crystal	space group	case	theory	remark	result
TiSiO₄	Cmmm	uniaxial [100] strain of -2.25%, laterally clamped	DFT-PBE	without LO-TO splitting	highest zone-center phonon 853 cm-1
Hf2Fe3Si	P63/mmc	-	DFT-PBE	-	lattice constant a 4.951 Å; lattice constant c 7.968 Å
WO₃	Pm-3m	under uniaxial strain of +1.2% in the [111] direction	MACE-MPA-0 (machine-learned potential)	-	lowest optical phonon at the zone centre (negative if imaginary) -116.7 cm⁻¹
TiReS₃Se	P3m1	-	MACE-MPA-0 (machine-learned potential)	doubtful: it includes the strain energy of another functional's geometry	formation energy -0.65 eV/atom
ordered Sn₀.₅Si₀.₅O₂	Cmmm	-0.8% equibiaxial strain in (100)	GW (G0W0 from PBE)	-	calculated smallest direct gap 3.855 eV
antifluorite Rb2Te	Fm-3m	-	DFT-r2SCAN	without LO-TO splitting	highest zone-center phonon 83 cm-1
Ba2SrTi3O9	P4mm	-	PBE+U	-	calculated smallest direct gap 2.785 eV
ZnWO₃	R-3c	-	BLYP	-	density of states within about 0.2 eV of the Fermi level 0.419 states/eV per atom
CdSiS₂	P-6m2	-	LDA+SOC	doubtful	density of states within about 0.2 eV of the Fermi level 0.051 states/eV per atom
ordered Mg₀.₅Zn₀.₅O	R3m	under 4 GPa pressure	rigid-ion Morse (force field)	-	volume 11.6 Å³/atom
Mn₃Al	I4/mmm	+2% equibiaxial strain in (001)	DFT-r2SCAN	-	calculated band gap 0.00 eV
ordered Ge₂.₅Si₀.₅N₄	R-3m	+0.75% equibiaxial strain in (11-20)	DFT-PBE	-	calculated band gap 1.92 eV